Simulation summary

amorphous Ga-Zn-O with Ga:Zn = 1:2, Zn atom (bonded to 4 O; 3.26 Å from the defect) at an O vacancy holding one H (charge +1; as H on metal; the missing O was bonded to 1 Ga and 2 Zn; nearest metals Ga at 1.8 Å, Zn at 1.9 Å, Zn at 2.4 Å, Zn at 3.3 Å and Zn at 3.4 Å)
functional: r2SCAN meta-GGA
remark: such values missed their lab check; a learned potential made the glass
quadrupole coupling C_Q of ⁶⁷Zn: 15.8 MHz
field-gradient asymmetry η: 0.54